Computed values

Calculations on KGdTe2O8 in Cmcm with r2SCAN yield a mean Bader basin volume (K) of 18.1 Å³, a mean Bader basin volume (Gd) of 14.5 Å³, a mean Bader basin volume (Te) of 8.8 Å³ and a mean Bader basin volume (O) of 13.9 Å³.
With r2SCAN+U, we obtain for Ba2Cr2Ti4O13 in C2/m a mean Bader basin volume (Ba) of 23.3 Å³, a mean Bader basin volume (Cr) of 7.5 Å³, a mean Bader basin volume (Ti) of 7.0 Å³ and a mean Bader basin volume (O) of 13.3 Å³.
Calculations on CuScGeSe3 in Cmcm with r2SCAN yield a mean Bader basin volume (Cu) of 12.5 Å³, a mean Bader basin volume (Sc) of 10.7 Å³, a mean Bader basin volume (Ge) of 21.0 Å³ and a mean Bader basin volume (Se) of 29.1 Å³.
With r2SCAN+rVV10, we obtain for Rb4SnO3 in Cc a mean Bader basin volume (Rb) of 27.6 Å³, a mean Bader basin volume (Sn) of 32.8 Å³ and a mean Bader basin volume (O) of 18.6 Å³.
With r2SCAN+rVV10, we obtain for La3N2 in P-3m1 a mean Bader basin volume (La) of 26.9 Å³ and a mean Bader basin volume (N) of 15.8 Å³.
With r2SCAN, we obtain for Li2AgGeF8 in Cmmm a mean Bader basin volume (Li) of 3.2 Å³, a mean Bader basin volume (Ag) of 15.3 Å³, a mean Bader basin volume (Ge) of 5.4 Å³ and a mean Bader basin volume (F) of 13.7 Å³.
With r2SCAN, we obtain for Nb3W4Cr in P4/mmm a mean Bader basin volume (Nb) of 14.0 Å³, a mean Bader basin volume (W) of 18.7 Å³ and a mean Bader basin volume (Cr) of 11.6 Å³.
Calculations on Cs2CoBr4Cl2 in Immm with r2SCAN+U+rVV10 yield a mean Bader basin volume (Cs) of 34.7 Å³, a mean Bader basin volume (Co) of 9.8 Å³, a mean Bader basin volume (Br) of 33.9 Å³ and a mean Bader basin volume (Cl) of 29.5 Å³.